{"formula": "Ti5Se4", "sg": "I4/m", "case": "at 2.5 GPa", "xc": "HSE12", "calculated E_gap [eV]": 0.00}
{"formula": "Pb3MgSe4", "sg": "I4/mmm", "xc": "PBEsol", "remark": "doubtful: the gap is so narrow that the bands may be inverted", "CBM effective mass [mₑ]": 0.12}
{"formula": "SbGa3P4", "sg": "P3m1", "xc": "PET-MAD-S 1.6 (machine-learned potential)", "remark": "without LO-TO splitting", "ω_max(Γ) [1/cm]": 372}
{"formula": "In2GaPBi2", "sg": "I-4m2", "xc": "HSE06", "calculated E_gap [eV]": 0.00}
{"formula": "Be4Zn2Se5Te", "sg": "P3m1", "case": "ε_biax = +0.5% in the (0001) plane", "xc": "PBEsol", "mean atomic volume [Å³ per atom]": 19.8}
{"formula": "HfPdMnGa", "sg": "F-43m", "xc": "MACE-MPA-0 (machine-learned potential)", "modulus of rigidity (Hill average) [GPa]": 23.17, "E_Hill [GPa]": 65.04, "elastic stiffness c11 [GPa]": 116.3, "elastic stiffness c12 [GPa]": 110.8, "elastic stiffness c44 [GPa]": 64.60, "Hill-averaged Poisson ratio": 0.404}
{"formula": "GaAl5P4As2", "sg": "Cm", "xc": "GFN1-xTB (tight binding)", "bulk elastic modulus [GPa]": 68}
{"formula": "gold aluminum oxide AuAlO2", "sg": "Pna2_1", "xc": "HSE06", "calculated Eg (direct) [eV]": 3.165, "hole conductivity effective mass (directional harmonic mean) [mₑ]": 1.625}